Computed values

[CCSD(T)//ωB97X-D3(BJ)] gas-phase dissociative ionization e⁻ + PtCp(OH) → Pt(OH) + Cp⁺ + 2 e⁻ (remark: not checked against measurements): thermodynamic threshold energy at 0 K = 12.00 eV
[B2GP-PLYP-D3(BJ)//ωB97X-D3(BJ)] the gas-phase dissociative ionization e⁻ + Hf(SiH3)(NMe2)3 → Hf(SiH3)(NMe2)2⁺ + NMe2 + 2 e⁻ (remark: not checked against measurements): thermodynamic threshold energy at 0 K = 10.13 eV
[ωB97M-V//ωB97X-D3(BJ)] gas-phase ion-pair formation e⁻ + Si(NMe2)2 → Si(NMe2)⁻ + NMe2⁺ (rearranged) + e⁻ (remark: not checked against measurements; a ground state's spin is unsure): thermodynamic threshold energy at 0 K = 9.30 eV
[B2GP-PLYP-D3(BJ)//ωB97X-D3(BJ)] gas-phase dissociative ionization e⁻ + S(NHMe)(NEtMe) → S(NEtMe) + NHMe⁺ (rearranged) + 2 e⁻ (remark: not checked against measurements): thermodynamic threshold energy at 0 K = 8.12 eV